Calculated properties

When (Al2O3)0.653(TiO2)0.215(ZrO2)0.132 glass is calculated with r²SCAN with HSE06's shift (remark: a learned potential made the glass), the calculated E_Tauc is 4.51 eV and the refractive index at 633 nm is 1.813. When (HfO2)0.5(Al2O3)0.125(La2O3)0.125(ZrO2)0.25 glass is calculated with r²SCAN with HSE06's shift (remark: a learned potential made the glass), the calculated E_Tauc is 5.36 eV and the refractive index at 633 nm is 2.034.